DFT results

Crystal & Symmetry & Functional & Result \\
\hline
KLuMo2O8 & Pbcn & DFT-HSE06 & theoretical band gap 5.0 eV \\
monoclinic CaCuPt$_{2}$O$_{6}$ & C2/m, no. 12 & r2SCAN+U & theoretical E$_{g}$^dir 2.10 eV \\